[HSE] diamond cubic Si, ruthenium interstitial (Ru(i)), ground-state structure at each charge state q (remark: the spin is unsure): change in defect formation energy at -1.5% volumetric strain under hydrostatic deformation, charge state +1, Fermi level at the VBM = 25 meV, change in defect formation energy at +1.5% volumetric strain under hydrostatic deformation, charge state +1, Fermi level at the VBM = -22 meV, ΔE_f at -2% biaxial strain in the (001) plane, lowest-energy defect orientation, q = +1, E_F = E_VBM = 46 meV, ΔE_f at +2% biaxial strain in the (001) plane, lowest-energy defect orientation, q = +1, E_F = E_VBM = 66 meV, formation energy at -1% strain under [110] uniaxial stress relative to the unstrained crystal, charge state +1, energetically most favourable orientation, Fermi level at the valence band maximum = 62 meV, formation energy at +1% strain under [110] uniaxial stress relative to the unstrained crystal, charge state +1, energetically most favourable orientation, Fermi level at the valence band maximum = 16 meV
[RPBE//r2SCAN+rVV10] initially clean (100) surface of TiN after 2.8 N per nm² have each been replaced by 3 F, reaction N(surface) + 3 HF(g) → 3 F(surface) + NH3(g), simulation cell with a 0.71 nm² cross-section parallel to the surface (remark: not checked against measurements; a rebuilt layer, which a real surface needn't reach): mean differential reaction energy over the range from zero to this coverage = -2.52 eV, coverage-averaged reaction energy, 1.4 nm⁻² → this coverage = -2.37 eV
[PBE0-D3(BJ)/SMD//B3LYP-D4 with 12 explicit outer waters] the aqueous equilibrium [PbCl2(H2O)] + Cl⁻ ⇌ [PbCl3(H2O)]⁻ (remark: the same calculation in ωB97M-V/SMD missed its lab check; the method's mean absolute error on like measurements is 2.2 log units): lg K for complex formation at 25 °C = -1.2
[ωB97M-V without VV10//ωB97X-D3(BJ)] gaseous InH(OMe), name: hydrido(methoxo)indium: dipole moment = 1.77 D
[r²SCAN] amorphous InGaZnO_x (In/Ga/Zn molar ratio 4/2/3), O atom (bonded to 1 In and 2 Ga; 3.54 Å from the defect) at an O vacancy holding one H (charge -1; as H on metal; the missing O was bonded to 3 In; nearest metals In at 1.4 Å, In at 2.1 Å, In at 2.3 Å, Zn at 2.9 Å and Zn at 3.3 Å) (remark: such values missed their lab check; a learned potential made the glass; it may ionize in a larger cell; metals trap two of the electrons, and in HSE06 such forms are almost never as stable as charge +1): C_Q(¹⁷O) = 5.40 MHz, electric-field-gradient (EFG) asymmetry η = 0.18
[r2SCAN+rVV10] W at the coincidence interface of Ru(0001) with two sheets of graphene, a single solute atom per 0.82 nm², 13:16 in-plane cell ratio, misoriented by 13.9°, graphene strained -1%/-1% (remark: the same calculation in r2SCAN missed its lab check; an idealized interface, with no sites tried inside the graphene): Rice-Wang work-of-separation change ΔW_sep per segregated atom ending up on the exposed graphene (positive if strengthening) = 8.37 eV, change in the work of separation per area (solute on the graphene fracture surface) = 1.64 J/m²
[r2SCAN molecular dynamics] H-terminated Si0.5Ge0.5(100)-(2×1) (one H per dimer atom) after addition of 1.6 HF per nm², recoil ejection of F from the surface, primary knock-on atom F, 0.23 Å deeper than the outermost atom, 1 F–Si bond to the slab, directed along the normal toward vacuum, 1.22 nm² cell, 0 K (remark: not checked against measurements; from the kinematics of one elastic head-on hit from behind, so not a sputtering threshold): lowest helium-ion bombardment energy capable of producing the threshold recoil = 13.5 eV, lowest neon-ion bombardment energy capable of producing the threshold recoil = 7.75 eV, lowest argon-ion bombardment energy capable of producing the threshold recoil = 8.86 eV, lowest krypton-ion bombardment energy capable of producing the threshold recoil = 12.8 eV, lowest xenon-ion bombardment energy capable of producing the threshold recoil = 17.5 eV, threshold electron energy for knock-on ejection = 63.1 keV
[ωB97M-V//ωB97X-D3(BJ)] the gas-phase oxidative addition Rh(Me-amd)(CO)2 + H2 → RhH2(Me-amd)(CO)2, Me-amd: N,N'-dimethylacetamidinate: Eckart κ(T) for the highest transition state at T = 100 °C = 1.1, Eckart κ(T) for the highest transition state at T = 200 °C = 1.1, Eckart κ(T) for the highest transition state at T = 300 °C = 1, Eckart κ(T) for the highest transition state at T = 400 °C = 1